DFT results

Fe₅O₈ [P4₃32] / r²SCAN+U / formation enthalpy: -1.56 eV atom⁻¹
VCa₅O₆ [C2/m] / r²SCAN+U / formation enthalpy: -3.08 eV atom⁻¹
Al₄Au₄Ba₃ [Immm] / DFT-r2SCAN / formation enthalpy: -0.62 eV atom⁻¹
Tl₃AsSe₃ [R3m] / r²SCAN+rVV10 / formation enthalpy: -0.29 eV atom⁻¹
V7Fe17Ga4Al4 [I4/mmm] / DFT-r2SCAN / formation enthalpy: -0.18 eV atom⁻¹
orthorhombic ZnGeN2 [Pna21] / DFT-HSE06 / formation enthalpy: -0.26 eV atom⁻¹
WLi₄O₅ [I4] / r²SCAN+U / formation enthalpy: -2.34 eV atom⁻¹
Ga₉Cu₃₇Si₆ [R3m] / DFT-PBEsol / formation enthalpy: -0.11 eV atom⁻¹
NiPt3P8 [R-3] / DFT-r2SCAN / formation enthalpy: -0.69 eV atom⁻¹
Li3Cu3SeS2 [Cmcm] / r²SCAN+rVV10 / formation enthalpy: -0.76 eV atom⁻¹
PtCuO₂ [Pmna] / r²SCAN+U / formation enthalpy: -0.74 eV atom⁻¹
Nb₂TiCaBa₄O₁₂ [R-3m] / DFT-r2SCAN / formation enthalpy: -3.28 eV atom⁻¹
Zn₄Sb₂Te₃ [P2₁2₁2] / r²SCAN+rVV10 / formation enthalpy: -0.34 eV atom⁻¹
InBa₂NaTe₃ [R3m] / r²SCAN+rVV10 / formation enthalpy: -1.42 eV atom⁻¹
Zn₄CuCa [P-6m2] / DFT-PBEsol / formation enthalpy: -0.23 eV atom⁻¹
BiPb₂TlCs₄O₆ [R3m] / DFT-HSE06 / formation enthalpy: -1.16 eV atom⁻¹